B4PAsSb2 (Amm2) / PET-MAD-S 1.6+D3(BJ) (machine-learned potential) / elastic Debye temperature θD: 590.2 K
In4AuAs5 (Imm2) / MACE-MPA-0 (machine-learned potential) / elastic Debye temperature θD: 197.1 K
Ti2Ni2InBi (I-42d) / HISS / elastic Debye temperature θD: 360.5 K
Sc2HfAg (P4/mmm) / DFT-PBEsol / elastic Debye temperature θD: 284.0 K